Computed values

According to DD-PBE0, Mg₄SSe₃ in Pm3̄m (at 3 GPa) has a calculated energy band gap of 2.97 eV.